Simulation summary

Crystal, Symmetry, Functional, Result, measured
alpha-SnSe, Pnma, r2SCAN+rVV10, density 6.10 g/cm³; energy above competing phases 5 meV/atom; cohesive energy 3.56 eV/atom, "density 6.179 g/cm³, cohesive energy 619 kJ/mol (heats of formation)"
Nb5B3C, Cmcm, r2SCAN, density 7.60 g/cm³; cohesive energy 7.15 eV/atom; states at Fermi level 0.353 per eV per atom, -
BaCuF, R-3m, r2SCAN, density 5.40 g/cm³; energy above competing phases 103 meV/atom; cohesive energy 4.27 eV/atom; states at Fermi level 0.26 per eV per atom, -
vanadium phosphide, P-6m2, r2SCAN, density 5.13 g/cm³; energy above competing phases 58 meV/atom; cohesive energy 4.89 eV/atom; states at Fermi level 0.28 per eV per atom, "VP (hexagonal, P63/mmc): density 5 g/cm³ (theoretical density)"